Formula & System & Functional & Hirshfeld N$_{α}$ − N$_{β}$ for the terminal O on the central W & Lowest Hirshfeld atomic spin density among the Cl atoms & Maximum Hirshfeld spin population on a single Cl atom & Hirshfeld spin population on the tetrahydrofuran ligand \\
\hline
gaseous WOCl4(thf)⁺ & doublet, cation of: tetrachlorooxo(tetrahydrofuran)tungsten & ωB97X-D3(BJ) & 0.00 & 0.00 & 0.60 & 0.00 \\